Simulation summary

Within HSE06 ΔSCF on r²SCAN+rVV10 geometries, a C atom (bonded to O, and to Ti of the surface) of intact adsorbed CO on clean anatase TiO₂(101) surface (adsorbed at an areal density of 0.86/nm²) (remark: not checked against measurements; less sure, as electrons probably drifted into a level that the hole pulls down) is found to have a chemical shift ΔEb of the carbon 1s binding energy relative to carbon bonded to oxygen in CO vapour of -1.51 eV.
A C atom (in a molecule with no bond to the surface; bonded to 3 H and N; one of 8 alike) of intact adsorbed Zr(NMe2)4 on SiO₂(101) (α-cristobalite, OSiMe3: 2.4 nm⁻², OH: 2.4 nm⁻²) (adsorbed at an areal density of 0.61/nm²) was studied in HSE06 ΔSCF on r²SCAN+rVV10 geometries (remark: not checked against measurements; one of several forms of this termination), where its C 1s core-level binding-energy shift relative to C bonded to 3 H and N in gaseous Zr(NMe2)4, averaged over 8 such atoms equals -0.80 eV.
A C atom (in C14H18Ru; bonded to 3 C) of reacted Ru(EtCp)2 (rearranged) on bare Ru(0001) surface (adsorbed at an areal density of 0.99/nm²) was studied in PBEsol ΔSCF on r²SCAN+rVV10 geometries (remark: not checked against measurements; other products may be lower), where its core-level C 1s binding-energy shift (relative to C bonded to 3 C and Ru in gaseous Ru(EtCp)2, after adding the adsorbate-free surface's work function) equals -0.69 eV.
Within r²SCAN ΔSCF on r²SCAN+rVV10 geometries, a C atom (bonded to N and 3 C; one of 2 alike) of intact adsorbed W(NtBu)2(NMe2)2 on bare Cu(111) (coverage 0.67 per nm²) (remark: not checked against measurements) is found to have a core-level C 1s binding-energy shift (relative to C bonded to N and 3 C in gaseous W(NtBu)2(NMe2)2, after adding the adsorbate-free surface's work function) of 0.11 eV, an initial-state part of the C 1s shift (relative to C bonded to N and 3 C in gaseous W(NtBu)2(NMe2)2, after adding the adsorbate-free surface's work function) of 1.68 eV and a final-state (screening) part of the C 1s shift (relative to C bonded to N and 3 C in gaseous W(NtBu)2(NMe2)2, after adding the adsorbate-free surface's work function) of -1.57 eV.
Within PBEsol ΔSCF on r²SCAN+rVV10 geometries, a C atom (bonded to 3 H and Al; C-Al 1.98 Å) of intact adsorbed AlMe3 on bare monoclinic HfO2(001) (coverage 0.95 per nm²) (remark: not checked against measurements; the surface is metastable, as it has a lower form; at best metastable, as a reacted form is lower) is found to have a C 1s core-electron binding energy shift (ΔCEBE) relative to C attached to 3 H and Al in an isolated Al(CH3)3 molecule of -0.94 eV.
A C atom (bonded to 2 H and 2 C) of intact adsorbed CpH on clean (010) face of orthorhombic NiSi (Pnma, shortest axis b) (adsorbed at an areal density of 0.89/nm²) was studied in r²SCAN ΔSCF on r²SCAN+rVV10 geometries (remark: not checked against measurements; the thin slab distorts; the surface is metastable, as it has a lower form), where its core-level C 1s binding-energy shift (relative to C bonded to 2 H and 2 C in gaseous CpH, after adding the adsorbate-free surface's work function) equals -1.76 eV, its initial-state part of the C 1s shift (relative to C bonded to 2 H and 2 C in gaseous CpH, after adding the adsorbate-free surface's work function) equals 0.81 eV and its final-state (screening) part of the C 1s shift (relative to C bonded to 2 H and 2 C in gaseous CpH, after adding the adsorbate-free surface's work function) equals -2.57 eV.
Within HSE06 ΔSCF on r²SCAN geometries, Sn on C's site next to interstitial C in C (space group Fd-3m) (charge -2, atom: C with 3 C at 1.32 to 1.38 Å and 1 Sn at 2.46 Å, part of the defect) (remark: such values missed their lab check; one k-point can split like atoms by about 0.3 eV) is found to have a ΔEB(C 1s) relative to the perfect crystal of -7.61 eV.
Within r²SCAN ΔSCF on r²SCAN+rVV10 geometries, a C atom (in a molecule with no bond to the surface; bonded to H, 2 C and Ru; one of 8 alike) of intact adsorbed Ru(EtCp)2 on a-Si₃N₄ with 4.3 NH₂ sites and 4.3 NH sites per nm² of surface (adsorbed at an areal density of 0.86/nm²) (remark: not checked against measurements; one small patch, and a learned potential made the glass; the surface is metastable, as it has a lower form) is found to have a core-level C 1s binding-energy shift (relative to C bonded to H, 2 C and Ru in gaseous Ru(EtCp)2, a mean over 8 such atoms) of -0.90 eV, an initial-state part of the C 1s shift (relative to C bonded to H, 2 C and Ru in gaseous Ru(EtCp)2, a mean over 8 such atoms) of -0.13 eV and a final-state (screening) part of the C 1s shift (relative to C bonded to H, 2 C and Ru in gaseous Ru(EtCp)2, a mean over 8 such atoms) of -0.77 eV.